Simulation summary

- MoN (space group P63/mmc), point defect Ag(Mo) (site 2 of 2), 1/16 substitution: DFT (PBEsol) density of states within about 0.4 eV of the Fermi level 0.428 states/eV per atom
- Ba3Pd7In2 (100) surface (space group C2/m), film 9.4 angstroms in thickness: DFT (PBEsol) work function 3.4 eV
- Y5Pd4Ga (110) surface (space group P4/mmm), film 4.9 angstroms in thickness: hybrid DFT (HSE06) theoretical band gap 0.0 eV
- pyrite-type RuO2: SOGGA density of states within about 0.4 eV of the Fermi level 0.523 states/eV per atom
- ZrS2I2 (space group C2/m), sheet, 1 layer: r²SCAN+D3(BJ)-ATM cleavage energy 0.2 J/m2
- PdAuAg6 (space group P-6m2), neutral Ag interstitial, 24-atom cell: HISS density of states within about 0.4 eV of the Fermi level 0.217 states/eV per atom
- In3Ga3N5As (space group Cm), O substituting for N (site 4 of 5), 1 in 15: DFT (PBEsol) (remark: doubtful) substitution energy -2.3 eV
- PbRuTeO6 (space group P312), neutral Li interstitial, 27-atom cell, from the pure elements: BEEF-vdW (remark: doubtful: it includes the strain energy of another functional's geometry) defect formation energy -2.2 eV
- RuH (space group Fm-3m), (110) surface, 7.0 Å film: DFT (r2SCAN) theoretical band gap 0.0 eV
- Ir6SnGe2B6 (space group Fmmm): PET-OMAD-S (machine-learned potential) volume 12 Å³/atom
- In5N2As2Sb (010) surface (space group Cm), film 8.0 angstroms in thickness: r²SCAN+rVV10 surface energy 0.6 J/m2
- LiSrCuF6 (space group P312), neutral point defect He(i), 27-atom supercell: LDA+U net spin moment of the cell 6 μB, largest spin moment on one atom 1.173 μB
- Sr3BSbO3 (space group P63/mmc): AM05 theoretical widest gap near the Fermi level 2.240 eV, theoretical gap between filled and empty levels 2.240 eV
- LaY2Li2Ag (space group I4mm): DFT (r2SCAN) energy of formation 0.0 eV/atom
- Ga4AlPSb4 (space group Cm): DFT (r2SCAN) density of states within about 0.4 eV of the Fermi level 0.042 states/eV per atom
- TaMo8 (space group I4/mmm): HSE12s density of states within about 0.2 eV of the Fermi level 0.409 states/eV per atom
- In6NPAs4 (space group Pm), Si substituting for As (site 2 of 4), 1 in 8: optB88-vdW (remark: doubtful: it includes the strain energy of another functional's geometry) substitution energy 1.4 eV
- TiGeSi2O8 (space group Pm): DFT (r2SCAN) lattice constant a 4.337 Å, lattice constant b 2.787 Å, lattice constant c 8.768 Å
- Ru3RhAl4 (100) surface (space group I4/mmm), film 10.5 angstroms in thickness: MS-B86bl work function 4.7 eV
- anti-CdI2-type Ti2O, point defect Gd(Ti), 1/18 substitution: DFT (PBEsol) density of states within about 0.4 eV of the Fermi level 0.528 states/eV per atom, spin polarisation near the Fermi level -4.29 %, net spin moment of the cell 6.998 μB, largest spin moment on one atom 6.730 μB
- MgScCu2 (110) surface (space group Fm-3m), film 6.7 angstroms in thickness: hybrid DFT (HSE06) work function 3.6 eV
- FrTl3I4 (space group Cmmm), neutral point defect V(Tl) (site 2 of 2), 32-atom supercell, elemental reference states: BEEF-vdW (remark: doubtful: it includes the strain energy of another functional's geometry) defect formation energy 2.1 eV
- SrZnBiSb (space group C2/m), neutral point defect Sb(Bi), 32-atom supercell, elemental reference states: SOGGA (remark: doubtful: it includes the strain energy of another functional's geometry) defect formation energy 0.0 eV
- GdRu4Sn6 (001) surface (space group I-42m), film 9.8 angstroms in thickness: DFT (PBEsol) theoretical band gap 0.0 eV